Simulation summary

crystal	space group	system	functional	mean radial shift ⟨Δr⟩ of the defect's first neighbours (negative if inward) [Å]	largest host-atom relaxation distance [Å]
LiGaSe2 (lithium gallium diselenide)	R3m	neutral missing Li atom (VLi), 28-atom cell	PBE	-0.208	0.283